formula  method  remark  minimum energy thermochemically required for the reaction at 0 K [eV]
gas-phase dissociative ionization e⁻ + SiHMe(OEt)2 → SiMe(OEt)2⁺ + H + 2 e⁻  ωB97M-V//ωB97X-D3(BJ)  not checked against measurements  9.72